First-principles data

rev-vdW-DF2 predicts that krypton [P63/mmc] (8 GPa) has a relative enthalpy ΔH vs. the face-centered cubic structure of -0.21 meV/atom.